Calculated properties

wurtzite InN (P63mc)
functional: LDA
E_f: -0.21 eV atom⁻¹
measured: formation enthalpy -21 kJ/mol (wurtzite, 298 K)